First-principles data

Crystal & Symmetry & Functional & Lowest optical phonon frequency at Γ (imaginary shown as negative) [cm⁻¹] \\
\hline
Al6P2AsSb3 & P3m1 & SevenNet-l3i5 (machine-learned potential) & 35.60 \\
Cd3Cu3TeS3Se2 & #8 & SevenNet-l3i5 (machine-learned potential) & 31.94 \\